{"formula": "B1 CGe", "case": "(001) surface plane, 4.3 Å thick film", "xc": "revPBE", "remark": "doubtful: it includes the strain energy of another functional's geometry", "surface energy [J m⁻²]": 0.53}
{"formula": "AgCo3", "sg": "I4/mmm, No. 139", "case": "(100) surface plane, 7.4 Å thick film", "xc": "PW91", "remark": "doubtful: it includes the strain energy of another functional's geometry", "surface energy [J m⁻²]": 1.85}
{"formula": "ordered W0.25Mo0.75", "sg": "P4/mmm, No. 123", "case": "(110) surface plane, 9.0 Å thick film", "xc": "PBE", "surface energy [J m⁻²]": 2.96}
{"formula": "BrHSr", "sg": "P4/nmm, No. 129", "case": "(100) surface plane, 8.4 Å thick film", "xc": "PET-OMAD-S (machine-learned potential)", "surface energy [J m⁻²]": 0.48}
{"formula": "α-ClCs", "sg": "Pm-3m, No. 221", "case": "(110) surface plane, 5.7 Å thick film", "xc": "PET-OMat-S (machine-learned potential)", "surface energy [J m⁻²]": 0.13}
{"formula": "MoN6Ti5", "sg": "C2/m, No. 12", "case": "(100) surface plane, 8.9 Å thick film", "xc": "PET-OMat-S (machine-learned potential)", "surface energy [J m⁻²]": 2.40}
{"formula": "ilmenite-type CdO3Sn", "case": "(11-20) surface plane, 5.5 Å thick film", "xc": "PET-OMAD-S (machine-learned potential)", "surface energy [J m⁻²]": 1.08}
{"formula": "AlBN2", "sg": "Cm", "case": "(010) surface, 5.4 Å film", "xc": "PBEsol", "surface energy [J m⁻²]": 1.64}
{"formula": "ordered Ta0.5Nb0.5P", "sg": "Pc, No. 7", "case": "(010) surface plane, 14.1 Å thick film", "xc": "MACE-MPA-0+D3(BJ) (machine-learned potential)", "surface energy [J m⁻²]": 2.83}
{"formula": "Pt4Ru", "sg": "Immm, No. 71", "case": "(001) surface plane, 6.9 Å thick film", "xc": "PBE", "remark": "doubtful: it includes the strain energy of another functional's geometry", "surface energy [J m⁻²]": 1.78}
{"formula": "ordered Zr0.5Ti0.5O2", "sg": "I-4m2, No. 119", "case": "(100) surface plane, 7.8 Å thick film", "xc": "LDA", "remark": "doubtful: it includes the strain energy of another functional's geometry", "surface energy [J m⁻²]": 0.88}
{"formula": "PtSeTe", "sg": "P3m1, No. 156", "case": "(11-20) surface plane, 11.8 Å thick film", "xc": "LDA", "remark": "doubtful: it includes the strain energy of another functional's geometry", "surface energy [J m⁻²]": 1.07}
{"formula": "HfTiGe2Si2", "sg": "F222", "case": "(110) surface, 4.4 Å film", "xc": "PBE", "surface energy [J m⁻²]": 1.16}
{"formula": "ordered Cd0.5Zn0.5O", "sg": "P3m1, No. 156", "case": "(11-20) surface plane, 3.4 Å thick film", "xc": "PBE+D4", "remark": "doubtful: it includes the strain energy of another functional's geometry", "surface energy [J m⁻²]": 0.80}
{"formula": "sphalerite (SZn)", "case": "(110) surface plane, 7.7 Å thick film", "xc": "PBE", "surface energy [J m⁻²]": 0.41}
{"formula": "CHfNZr", "sg": "R3m, No. 160", "case": "(11-20) surface plane, 6.5 Å thick film", "xc": "PET-OMAD-S (machine-learned potential)", "surface energy [J m⁻²]": 3.19}